1. Ba3SrNb2O9 in P-3m1, No. 164, chlorine on the oxygen site (ClO) (6-fold site), 1 out of 18: r2SCAN substitutional energy 3.2 eV
2. MgIr2 in P63/mmc, (10-10) surface, 8.9 Å film: r2SCAN+SOC density of states within about 0.2 eV of the Fermi energy 0.748 states/eV per atom
3. ScGaAlInN4 in Pm: LDA calculated band gap Eg 1.9 eV
4. Fe4PtNi3 in P4/mmm, No. 123: BEEF-vdW density of states within about 0.4 eV of the Fermi energy 0.770 states/eV per atom, spin polarization near the Fermi level -48.72 %, maximum spin magnetic moment on a single atom 2.733 μ_B
5. CsAuSe2S in C2/c, No. 15: r2SCAN cell volume per atom 32 Å^3/atom
6. ordered Hf0.5Zr0.5Ni2 in F-43m, No. 216, neutral missing nickel atom (VNi), 24 atoms per supercell, pure elements as reference: PBEsol ΔEf 2.6 eV
7. WMoS3Te in Cm: r2SCAN+D3(BJ) cell volume per atom 20 Å^3/atom
8. CaMgBi (100) in I4/mmm, No. 139, 9.0 Å thick: LDA density of states within about 0.2 eV of the Fermi energy 0.378 states/eV per atom
9. ScZn2SbO6 in R3, No. 146: mTASK calculated largest energy gap near the Fermi level 4.350 eV, calculated highest occupied to lowest unoccupied eigenvalue gap 4.350 eV
10. Fe3Si in Fm-3m, Cd substituting for Fe (next to 8 Fe), 1 in 24: r2SCAN length of lattice vector a 5.676 Å, average nearest-neighbor distance at the 8-coordinate dopant site 2.498 Å, volume change per atom 2.946 %
11. Sr2Ag3InBi4 in C222: r2SCAN density of states within about 0.4 eV of the Fermi energy 0.258 states/eV per atom
12. A15 triniobium aluminide in Pm-3n, No. 223, lutetium on the niobium site (LuNb), dopant: Lu, 16.7%: HISS+SOC density of states within about 0.4 eV of the Fermi energy 0.794 states/eV per atom
13. InGa6N4Sb3 in Cm, No. 8: PET-OMat-S (machine-learned potential) heat of formation 0.0 eV atom⁻¹
14. YMnPt6 in P4/mmm, neutral H interstitial, 32-atom cell: PBEsol density of states within about 0.4 eV of the Fermi energy 0.703 states/eV per atom, spin polarization near the Fermi level 19.10 %, net spin magnetic moment per cell 16.18 μ_B, maximum spin magnetic moment on a single atom 3.822 μ_B
15. Rb3As2 in C2/c, No. 15, barium on the rubidium site (BaRb) (10-fold site), 1 out of 18: mBEEF density of states within about 0.4 eV of the Fermi energy 0.818 states/eV per atom
16. Cu4ZnCdGe2S4Te4 in P1: HSE06 optical absorption threshold at 10 per micron 1.786 eV, spectral reflectance at 589 nm 32.64 %, refractive index at 589 nm 3.451, optical extinction coefficient at a wavelength of 589 nm 0.825, refractive index at 193 nm 2.122, optical extinction coefficient at a wavelength of 193 nm 1.891
17. Ba2NiF6 in P-3m1, No. 164: r2SCAN VRH shear modulus G 37.50 GPa, VRH-averaged elastic modulus E 97.49 GPa, elastic constant C11 133.0 GPa, elastic constant C12 53.47 GPa, elastic constant C13 58.50 GPa, elastic constant C33 123.8 GPa
18. ordered Cd0.6Zn0.4Te0.2Se0.8 in Cm, No. 8: GAM mixing enthalpy with respect to Cm Cd3Zn2Se5 and Cm Cd3Zn2Te5 12.90 meV atom⁻¹
19. ordered Cd0.5Zn0.5S in I-42d, No. 122: PET-OMAD-S (machine-learned potential) VRH shear modulus G 24.73 GPa, VRH-averaged elastic modulus E 66.13 GPa, elastic constant C11 88.31 GPa, elastic constant C12 58.51 GPa, elastic constant C13 57.79 GPa, elastic constant C33 84.83 GPa
20. Ru3PdAl4 in Pmmm, No. 47, neutral palladium on the aluminum site (PdAl) (next to 6 Al, 2 Pd and 6 Ru), 32 atoms per supercell, pure elements as reference: PBEsol ΔEf 2.3 eV
21. tin ditelluride in R-3m, No. 166: HSE06+D3(BJ) calculated band gap Eg 0.0 eV
22. LaPd6Te2 in Cm, No. 8, neutral missing palladium atom (VPd) (next to 4 La and 8 Pd), 36 atoms per supercell, pure elements as reference: PBEsol ΔEf 1.3 eV
23. Pd4AuCu in P4/mmm, (110) surface, 11.7 Å film: WC density of states within about 0.2 eV of the Fermi energy 1.375 states/eV per atom
24. ordered Ga0.4Al0.6As0.2Sb0.8 (010) in Cm, No. 8, 8.6 Å thick: HSE06 calculated band gap Eg 1.4 eV
25. InBiO4 (010) in Cmmm, No. 65, 10.6 Å thick: LDA EA 7.5 eV
26. MoMnFeAl in P4mm, V substituting for Mn, 1 in 8: LDA (remark: doubtful: it includes the strain energy of another functional's geometry) substitutional energy 0.5 eV
27. ordered Zr2AuZn0.25Hg0.75 in Immm, No. 71: PBEsol density of states within about 0.4 eV of the Fermi energy 0.936 states/eV per atom, mixing enthalpy with respect to I4/mmm Zr2AuZn and I4/mmm Zr2AuHg 1.367 meV atom⁻¹
28. Y2SnS in I4_1/amd, No. 141: r2SCAN D_calc 5.251 g/cm3, average nearest-neighbor distance ⟨dNN⟩ 2.869 Å, length of lattice vector a 5.951 Å, lattice parameter c 11.74 Å, average distance between Sn and its 6 nearest neighbours 2.997 Å
29. SrB2MnO6 in R-3, No. 148, neutral manganese self-interstitial (Mn_i), supercell of 40 atoms: PBEsol net spin magnetic moment per cell 19 μ_B, maximum spin magnetic moment on a single atom 3.927 μ_B
30. Ru2OsP12 in P1: r2SCAN+rVV10 (remark: doubtful) harmonic average of the effective mass of holes over crystal directions 0.583 mₑ
31. Rb2Se5 in C2/m: r2SCAN heat of formation -0.7 eV atom⁻¹
32. barium zirconate in I4/mcm, No. 140, calcium on the zirconium site (CaZr), dopant: Ca, 25%: r2SCAN+SOC net spin magnetic moment per cell 1.984 μ_B, maximum spin magnetic moment on a single atom 0.298 μ_B, max. abs. orbital moment on a single atom 0.005 μ_B